| compound | system | theory | alloy formation energy referenced to the corresponding Sn2S3Se and Hf2S3Se sheets [meV per atom] |
|---|---|---|---|
| SnHfS3Se | atomically thin sheet | MACE-MPA-0 (machine-learned potential) | 48.00 |